Ga4SnSb2Te (I-42m) / HSE06 / magnetization M: 0.00 μB/atom
Rb3SmF6 (P21/c) / r2SCAN+rVV10 (remark: 4f moments left out) / magnetization M: 0.00 μB/atom
Pt3O4 (Pm-3n) / r2SCAN / magnetization M: 0.00 μB/atom
Cs2TlInI6 (Fm-3m) / r2SCAN+rVV10 / magnetization M: 0.00 μB/atom
Cd4TeS3 (P-43m) / HSE06+D3 / magnetization M: 0.00 μB/atom
Sr2ScNbO6 (P21/c) / r2SCAN / magnetization M: 0.00 μB/atom
InGeSe (R-3m) / HSE06 / magnetization M: 0.00 μB/atom
Fe3AlSi2 (P6/mmm) / r2SCAN / magnetization M: 0.00 μB/atom